First-principles data

gaseous AsOF2, name: difluorooxoarsenic by ωB97M-V//ωB97X-D3(BJ) (remark: spin-contaminated) -> As 4s contribution to the orbital from which the electron is removed in vertical ionisation 29 %, F 2p contribution to the orbital from which the electron is removed in vertical ionisation 27 %, As 4p contribution to the orbital from which the electron is removed in vertical ionisation 25 %, O 2p contribution to the orbital from which the electron is removed in vertical ionisation 15 %, RMS radius of the orbital vacated by vertical ionization 1.6 Å